Formula  Symmetry  Functional  Energy above the hull (EAH) [meV/atom]  Atomisation energy per atom [eV/atom]  ρ [g/cm^3]  experiment
Rb2CdCl4  I4/mmm  r²SCAN+rVV10  16  3.13  3.28  -
tetragonal Mg1 S4 Zn3  I4̄2m  r²SCAN  17  3.38  3.56  -
monoclinic SrCrO₄  -  r²SCAN  0.0  5.33  3.94  density = 3.9 g/cm³
monoclinic Lu2 O4  C2/m  r²SCAN  25  6.53  9.47  -